MoSeS (space group P-6m2), electrons by r2SCAN+SOC (remark: The undoped crystal's own electrons and holes change the coefficient by 10 μV/K or more up to 10¹⁸ per cm³ at 600 K and up to 10¹⁹ at 900 K, and the second set's often at heavier doping and lower temperature too. Those values hang on the gap, and on giving electrons and holes the same relaxation time. r2SCAN usually makes a gap too narrow. HSE06 gives these bands a gap of 0.97 eV) → Seebeck coefficient at 300 K and a carrier concentration of 1e+18 cm⁻³ -534 μV/K, Seebeck coefficient at 300 K and a carrier concentration of 1e+19 cm⁻³ -336 μV/K, Seebeck coefficient at 300 K and a carrier concentration of 1e+20 cm⁻³ -141 μV/K, Seebeck coefficient at 300 K and a carrier concentration of 1e+21 cm⁻³ -23 μV/K